Task: estimate the r²SCAN on r²SCAN+rVV10 geometries result for an O atom (bonded to C and Hf; one of 3 alike) of intact adsorbed Hf(OMe)4 on non-crystalline SiO2 carrying 4.1 Si-CH3 terminations per nm² of surface (adsorbed at an areal density of 0.69/nm²) (remark: one small patch, and a learned potential made the glass).
Answer: net Bader charge of the oxygen atom in the ground state -1.23 e, QTAIM charge of O in the presence of the core hole, including the hole's charge -0.70 e, number of electrons gained by the adsorbate on core-hole formation from Bader analysis, which overestimates the charge transfer 0.10 and difference between the highest and lowest initial-state O 1s shifts of like atoms 0.28 eV

Task: estimate the r2SCAN result for interstitial Rh in monoclinic HfO2 [P21/c] (charge +3).
Answer: mean QTAIM charge q(O) of 4 atoms 2.0 Å from the centre of the defect -1.19 e, mean QTAIM charge q(O) of 2 atoms 2.2 Å from the centre of the defect -1.24 e, mean QTAIM charge q(Hf) of 2 atoms 2.6 Å from the centre of the defect 2.58 e, mean QTAIM charge q(Hf) of 2 atoms 3.0 Å from the centre of the defect 2.65 e, mean QTAIM charge q(O) of 2 atoms 3.1 Å from the centre of the defect -1.35 e and mean QTAIM charge q(Hf) of 2 atoms 3.3 Å from the centre of the defect 2.65 e

Q: What does r2SCAN give for the Si-N pair (Si(Zr)–N(O)) in monoclinic ZrO2 (net charge -1, at the O lattice position having 4 Zr atoms 2.15 to 2.27 Å away)?
A: The O Bader charge (one atom, 3.9 Å from the defect center) is -1.30 e, the Zr Bader charge (one atom, 3.9 Å from the defect center) is 2.66 e, the Zr Bader charge (one atom, 4.1 Å from the defect center) is 2.65 e, the Zr Bader charge (one atom, 4.3 Å from the defect center) is 2.65 e, the O Bader charge (one atom, 4.8 Å from the defect center) is -1.30 e and the O Bader charge (one atom, 5.1 Å from the defect center) is -1.35 e.

Q: What does r2SCAN give for the Sn-N pair (Sn(Ga)–N(O)) in indium gallium zinc oxide InGaZnO4 [No. 10] (0 charge state, Ga and Zn arranged in ordered rows, O site with distances O–Ga 1.88–2.15 Å (×2) and O–Zn 1.97 Å (×2))?
A: The O Bader charge (one atom, 2.2 Å from the defect center) is -1.30 e, the mean QTAIM charge q(O) of 2 atoms 2.3 Å from the centre of the defect is -1.30 e, the Ga Bader charge (one atom, 2.4 Å from the defect center) is 1.83 e, the mean QTAIM charge q(Zn) of 2 atoms 2.4 Å from the centre of the defect is 1.27 e, the O Bader charge (one atom, 3.1 Å from the defect center) is -1.30 e and the mean QTAIM charge q(O) of 2 atoms 3.4 Å from the centre of the defect is -1.30 e.

Q: What does r²SCAN on r²SCAN+rVV10 geometries give for an O atom (in Cl3MoO; bonded to Mo) of the adsorbed product of the step O-H* + MoOCl4 → O-MoOCl3* + HCl on hydroxylated α-Al2O3(0001), with 15.3 bridging OH per nm² (coverage 0.73 per nm²) (remark: the product may have lower forms)?
A: The net Bader charge of the oxygen atom in the ground state is -0.70 e.

Task: estimate the r2SCAN result for C on O's site in MgO [Fm-3m] (charge +4).
Answer: mean QTAIM charge q(O) of 3 atoms 2.0 Å from the centre of the defect -1.37 e, mean QTAIM charge q(Mg) of 3 atoms 2.1 Å from the centre of the defect 1.64 e, mean QTAIM charge q(Mg) of 3 atoms 2.9 Å from the centre of the defect 1.65 e, mean QTAIM charge q(O) of 2 atoms 3.1 Å from the centre of the defect -1.66 e, Mg Bader charge (one atom, 3.1 Å from the defect center) 1.65 e and mean QTAIM charge q(O) of 2 atoms 3.6 Å from the centre of the defect -1.66 e

Q: What does r²SCAN on r²SCAN+rVV10 geometries give for an O atom (in C5H8O2; bonded to H and C; accepting an H bond from N, donating an H bond to O) of reacted acetylacetone (enol) (inserted into a surface Si-Si bond) on NH2/H-terminated Si(100)-(2×1) (one of each per dimer, all NH2 on the same side of the dimer row) (adsorbed at an areal density of 0.85/nm²) (remark: other products may be lower)?
A: The net Bader charge of the oxygen atom in the ground state is -1.23 e, the QTAIM charge of O in the presence of the core hole, including the hole's charge is -0.73 e and the number of electrons gained by the adsorbate on core-hole formation from Bader analysis, which overestimates the charge transfer is 0.19.

Task: estimate the r2SCAN result for an added O atom (bonded to 5 Ti at 2.05 to 2.29 Å; 2.3 Å into the electrode from the electrode's outer plane) at interstitial O (2.3 Å into the electrode from the electrode's outer plane) in a stack of MIM structure with a monoclinic HfO2(010) dielectric, TiN(001) electrodes and 3.7 × 10¹⁴ cm⁻² of excess O (remark: one small model of the interface; includes a wider rearrangement of the stack; atoms move off their sites).
Answer: ground-state net Bader charge on the oxygen atom -1.39 e

Task: estimate the r²SCAN on r²SCAN+rVV10 geometries result for an O atom (bonded to 2 H) of gaseous water (H2O) (free molecule).
Answer: net Bader charge of the oxygen atom in the ground state -1.23 e and QTAIM charge of O in the presence of the core hole, including the hole's charge -0.86 e

Q: What does r2SCAN give for N on O's site next to a vacancy of O in wurtzite ZnO [P63mc] (charge +1, atom: O with 4 Zn at 1.89 to 2.02 Å, 3.2 Å from the defect)?
A: The net Bader charge on O in the ground state is -1.26 e and the Δq_Bader(O) relative to the pristine bulk is 0.01 e.

Q: What does r2SCAN give for an O atom (bonded to 4 Zr at 2.13 to 2.34 Å; 4.5 Å into the monoclinic ZrO2(010) from the electrode's outer plane) in a stack of MIM structure with a monoclinic ZrO2(010) dielectric, TiN(001) electrodes and 5.5 × 10¹⁴ cm⁻² of excess O (remark: one small model of the interface)?
A: The ground-state net Bader charge on the oxygen atom is -1.36 e and the increase in electron population on the core-hole atom from states within about 1 eV of the Fermi energy is 0.00.

Q: What does r²SCAN on r²SCAN+rVV10 geometries give for an O atom (in C4CoO4; bonded to C; O-C 1.18 Å) of reacted Co2(CO)8 (split into 2 × C4CoO4 (on Co and Si)) on adsorbate-free (111) surface of CoSi2 with Si/Co/Si as its top three atomic layers (adsorbed at an areal density of 0.91/nm²) (remark: other products may be lower)?
A: The net Bader charge of the oxygen atom in the ground state is -1.17 e, the QTAIM charge of O in the presence of the core hole, including the hole's charge is -0.76 e and the number of electrons gained by the adsorbate on core-hole formation from Bader analysis, which overestimates the charge transfer is 0.91.

Task: estimate the r2SCAN result for a vacancy of Hf next to interstitial H in HfSiO4 [I41/amd] (charge -3).
Answer: O Bader charge (one atom, 3.8 Å from the defect center) -1.49 e

Q: What does r²SCAN on r²SCAN+rVV10 geometries give for an O atom (in CH2O; bonded to C, and to 2 Ru of the surface) of the adsorbed product of the step OMe* → H2C=O* + H* (earlier: OMe is adsorbed alone) on bare Ru(0001) (coverage 0.99 per nm²) (remark: the product may have lower forms)?
A: The net Bader charge of the oxygen atom in the ground state is -1.01 e, the QTAIM charge of O in the presence of the core hole, including the hole's charge is -0.70 e and the number of electrons gained by the adsorbate on core-hole formation from Bader analysis, which overestimates the charge transfer is 0.74.

Q: What does r²SCAN on r²SCAN+rVV10 geometries give for an O atom (in O3Ru; bonded to Ru, and to Si of the surface) of reacted RuO4 (split into O3Ru (on Ge and Si) and O (on Si)) on hydrogen-passivated Si0.5Ge0.5(100)-2×1 surface (one H on each dimer atom) (adsorbed at an areal density of 0.82/nm²) (remark: one random arrangement of the alloy; other products may be lower)?
A: The net Bader charge of the oxygen atom in the ground state is -1.31 e, the QTAIM charge of O in the presence of the core hole, including the hole's charge is -0.81 e and the number of electrons gained by the adsorbate on core-hole formation from Bader analysis, which overestimates the charge transfer is 0.44.

Q: What does r2SCAN give for the vacancy-C pair (V(O)–C(O)) in hafnium zirconium oxide HfZrO4 [No. 7] (polar orthorhombic, plane-by-plane Hf/Zr (001) stacking, charge q = -2, at the O position with 2 bonds to Hf (d = 2.13–2.25 Å) and 2 to Zr (d = 2.13–2.26 Å) and that with 2 bonds to Hf (d = 2.12–2.24 Å) and 2 to Zr (d = 2.15–2.26 Å))?
A: The O Bader charge (one atom, 3.9 Å from the defect center) is -1.35 e and the Zr Bader charge (one atom, 4.4 Å from the defect center) is 2.65 e.